According to r2SCAN+rVV10, monoclinic BaSiS<sub>3</sub> (C2/c, monoclinic) has an energy above hull of 60 meV/atom, a cohesive energy of 4.78 eV/atom and a density of 2.98 g/cm³.